rev-vdW-DF2 run on NH2 adsorbed on bare Pt(111), coverage 0.94 per nm², intact finished: shortest bond from adsorbate N to surface Pt = 2.07 Å